Calculated properties

According to rVV10, In2Ga2STe3 (No. 156) (remark: without LO-TO splitting) has a top optical phonon of 263 cm⁻¹.